{"formula": "monoclinic WVO₄", "sg": "#14", "case": "spins alternating (001) planes", "xc": "PBE", "calculated bandgap [eV]": 0.00}
{"formula": "tetragonal Sr₂PbNbO₆", "sg": "#123", "xc": "PBEsol", "remark": "without LO-TO splitting", "highest phonon wavenumber at q = 0 (without LO–TO splitting) [cm^-1]": 739}
{"formula": "tetragonal Mg₂CuO₂Cl₂", "sg": "#139", "xc": "rev-vdW-DF2", "formation energy from the elements [eV per atom]": -1.60}
{"formula": "tetragonal Fe₃Ga", "sg": "#139", "xc": "PBEsol", "remark": "not the ground state", "mean density of states in a window of roughly ±0.2 eV centred on EF [states/eV per atom]": 1.119, "⟨vF⟩ [10⁵ m/s]": 1.890, "spin polarisation in the vicinity of the Fermi level [%]": 33.08, "largest atomic spin magnetic moment [μB]": 1.740, "measured": "Fe3Ga (Fm-3m): ordered moment 1.5 μB (for Fe, 298 K, site A)"}